{"compound": "trigonal Cd₆S₅Te", "space_group": "P3m1, #156", "method": "PET-OMat-S (machine-learned potential)", "shear modulus (VRH average) [GPa]": 16.40, "Hill Young's modulus E_H [GPa]": 44.24, "elastic constant C11 [GPa]": 70.94, "elastic constant C12 [GPa]": 39.80, "elastic constant C13 [GPa]": 33.80, "elastic constant C33 [GPa]": 82.87}
{"compound": "tetragonal BaCa₂PbO", "space_group": "P4/mmm, #123", "method": "PBEsol", "shear modulus (VRH average) [GPa]": 32.80, "Hill Young's modulus E_H [GPa]": 80.23, "highest Γ-point phonon frequency of the simulation cell [cm⁻¹]": 307.7}
{"compound": "PtAu", "space_group": "P4/mmm", "method": "PET-MAD-S 1.6 (machine-learned potential)", "shear modulus (VRH average) [GPa]": 36.32, "Hill Young's modulus E_H [GPa]": 101.8, "mixing energy relative to Au and Pt in the Fm3̄m structure [meV/atom]": 75.07, "Poisson's ratio (Voigt–Reuss–Hill average)": 0.401, "v_L (polycrystal) [km/s]": 3.338, "shear sound speed (polycrystalline) [km/s]": 1.356}
{"compound": "monoclinic Co₂Pt₃Ni", "space_group": "C2/m, #12", "method": "EAM (force field)", "shear modulus (VRH average) [GPa]": 63.78, "Hill Young's modulus E_H [GPa]": 174.9, "Poisson's ratio (Voigt–Reuss–Hill average)": 0.371, "v_L (polycrystal) [km/s]": 4.349, "shear sound speed (polycrystalline) [km/s]": 1.970, "Debye temperature Θ_D from the average sound velocity [K]": 282.5}
{"compound": "orthorhombic WMoSi₄", "space_group": "Cmmm, #65", "method": "PET-MAD-S 1.6 (machine-learned potential)", "shear modulus (VRH average) [GPa]": 176.3, "Hill Young's modulus E_H [GPa]": 407.6}
{"compound": "Ti5VO10", "space_group": "Amm2", "method": "SevenNet-l3i5 (machine-learned potential)", "shear modulus (VRH average) [GPa]": 47.38, "Hill Young's modulus E_H [GPa]": 128.6}
{"compound": "orthorhombic Ge₂SSe", "space_group": "Pmn2₁, #31", "method": "optB88-vdW", "shear modulus (VRH average) [GPa]": 17.08, "Hill Young's modulus E_H [GPa]": 42.58, "Poisson's ratio (Voigt–Reuss–Hill average)": 0.246}
{"compound": "monoclinic AlB₂N₂P", "space_group": "Cm, #8", "method": "r2SCAN+rVV10", "shear modulus (VRH average) [GPa]": 50.01, "Hill Young's modulus E_H [GPa]": 124.8, "Poisson's ratio (Voigt–Reuss–Hill average)": 0.248}
{"compound": "tetragonal Hf₂SnSiO₈", "space_group": "I4̄m2, #119", "method": "MACE-MPA-0 (machine-learned potential)", "shear modulus (VRH average) [GPa]": 52.58, "Hill Young's modulus E_H [GPa]": 144.9, "highest Γ-point phonon frequency of the simulation cell [cm⁻¹]": 918.2, "E_mix (ref. HfSiO₄ and HfSnO₄, both I41/amd) [meV/atom]": 23.45, "Poisson's ratio (Voigt–Reuss–Hill average)": 0.378, "v_L (polycrystal) [km/s]": 6.141}
{"compound": "TlSe-type TlInTe₂", "method": "PBE", "shear modulus (VRH average) [GPa]": 10.64, "Hill Young's modulus E_H [GPa]": 26.97, "elastic constant C11 [GPa]": 28.43, "elastic constant C12 [GPa]": 13.86, "elastic constant C13 [GPa]": 10.61, "elastic constant C33 [GPa]": 50.22}
{"compound": "Ga2AsBi", "space_group": "P3m1", "method": "LDA", "remark": "doubtful", "shear modulus (VRH average) [GPa]": 20.90, "Hill Young's modulus E_H [GPa]": 55.58, "elastic constant C11 [GPa]": 80.51, "elastic constant C12 [GPa]": 54.09, "elastic constant C13 [GPa]": 25.29, "elastic constant C33 [GPa]": 119.3}
{"compound": "cubic GeC₇", "space_group": "P4̄3m, #215", "method": "SevenNet-0 (machine-learned potential)", "shear modulus (VRH average) [GPa]": 209.1, "Hill Young's modulus E_H [GPa]": 489.9, "mixing energy relative to Ge and C in the Fd3̄m structure [meV/atom]": 645.0, "Poisson's ratio (Voigt–Reuss–Hill average)": 0.171, "hardness (Vickers, empirical estimate) [GPa]": 31.57, "v_L (polycrystal) [km/s]": 10.46}
{"compound": "cubic Hg₄TeSe₃", "space_group": "P4̄3m, #215", "method": "PBE", "remark": "doubtful", "shear modulus (VRH average) [GPa]": 11.35, "Hill Young's modulus E_H [GPa]": 31.12, "Poisson's ratio (Voigt–Reuss–Hill average)": 0.370, "v_L (polycrystal) [km/s]": 2.708, "shear sound speed (polycrystalline) [km/s]": 1.228, "Debye temperature Θ_D from the average sound velocity [K]": 129.6}
{"compound": "monoclinic Fe₂Ni₃", "space_group": "C2/m, #12", "method": "EAM (force field)", "shear modulus (VRH average) [GPa]": 80.18, "Hill Young's modulus E_H [GPa]": 208.8, "Poisson's ratio (Voigt–Reuss–Hill average)": 0.302, "v_L (polycrystal) [km/s]": 5.602, "shear sound speed (polycrystalline) [km/s]": 2.984, "Debye temperature Θ_D from the average sound velocity [K]": 451.6}
{"compound": "monoclinic TlInP₂S₇", "space_group": "C2, #5", "method": "SevenNet-0 (machine-learned potential)", "shear modulus (VRH average) [GPa]": 3.96, "Hill Young's modulus E_H [GPa]": 10.05}
{"compound": "tetragonal Ba₆SnSiO₁₀", "space_group": "I4̄2m, #121", "method": "rigid-ion Morse (force field)", "shear modulus (VRH average) [GPa]": 31.97, "Hill Young's modulus E_H [GPa]": 80.73, "highest Γ-point phonon frequency of the simulation cell [cm⁻¹]": 847.4}
{"compound": "monoclinic Sn₄Si₇Ge", "space_group": "Cm, #8", "method": "GFN1-xTB (tight binding)", "shear modulus (VRH average) [GPa]": 27.95, "Hill Young's modulus E_H [GPa]": 74.25, "highest Γ-point phonon frequency of the simulation cell [cm⁻¹]": 483.3, "E_mix (ref. SnSi₂ and SnGe₂, both Cm) [meV/atom]": -49.72, "Poisson's ratio (Voigt–Reuss–Hill average)": 0.329, "hardness (Vickers, empirical estimate) [GPa]": 4.220}
{"compound": "tetragonal Sn₃PbSe₂S₂", "space_group": "P4/mmm, #123", "method": "LDA", "shear modulus (VRH average) [GPa]": 33.30, "Hill Young's modulus E_H [GPa]": 85.30, "Poisson's ratio (Voigt–Reuss–Hill average)": 0.281, "v_L (polycrystal) [km/s]": 4.069, "shear sound speed (polycrystalline) [km/s]": 2.246, "Debye temperature Θ_D from the average sound velocity [K]": 255.9}
{"compound": "monoclinic Mg₃Zn₂O₅", "space_group": "C2/m, #12", "method": "PBE", "shear modulus (VRH average) [GPa]": 89.41, "Hill Young's modulus E_H [GPa]": 225.4, "Poisson's ratio (Voigt–Reuss–Hill average)": 0.261, "v_L (polycrystal) [km/s]": 7.592, "shear sound speed (polycrystalline) [km/s]": 4.319}
{"compound": "tetragonal HfTi₂N₃", "space_group": "I4/mmm, #139", "method": "PET-OMAD-S (machine-learned potential)", "shear modulus (VRH average) [GPa]": 153.8, "Hill Young's modulus E_H [GPa]": 382.6, "elastic constant C11 [GPa]": 462.0, "elastic constant C12 [GPa]": 204.8, "elastic constant C13 [GPa]": 96.75, "elastic constant C33 [GPa]": 520.1}
{"compound": "Mg4ZnO5", "space_group": "C2/m", "method": "MACE-MPA-0+D3(BJ) (machine-learned potential)", "shear modulus (VRH average) [GPa]": 109.2, "Hill Young's modulus E_H [GPa]": 267.4}
{"compound": "tetragonal V₂FeCoPd₆Ni₆", "space_group": "I4̄2m, #121", "method": "MACE-MPA-0 (machine-learned potential)", "shear modulus (VRH average) [GPa]": 83.72, "Hill Young's modulus E_H [GPa]": 219.5, "highest Γ-point phonon frequency of the simulation cell [cm⁻¹]": 244.4, "E_mix (ref. VFePd₃Ni₃ and VCoPd₃Ni₃, both P4̄m2) [meV/atom]": 0.188, "Poisson's ratio (Voigt–Reuss–Hill average)": 0.311, "v_L (polycrystal) [km/s]": 5.639}
{"compound": "triclinic BiSbAsPO₁₀", "space_group": "P1, #1", "method": "MACE-MPA-0 (machine-learned potential)", "shear modulus (VRH average) [GPa]": 32.82, "Hill Young's modulus E_H [GPa]": 82.95, "highest Γ-point phonon frequency of the simulation cell [cm⁻¹]": 941.2, "E_mix (ref. BiSbAs₂O₁₀ and BiSbP₂O₁₀, both P1̄) [meV/atom]": 1.287}
{"compound": "hexagonal Ca₂Y₂CAs₂", "space_group": "P6̄m2, #187", "method": "SevenNet-l3i5 (machine-learned potential)", "shear modulus (VRH average) [GPa]": 22.30, "Hill Young's modulus E_H [GPa]": 59.88, "elastic constant C11 [GPa]": 83.24, "elastic constant C12 [GPa]": 56.16, "elastic constant C13 [GPa]": 41.95, "elastic constant C33 [GPa]": 128.1}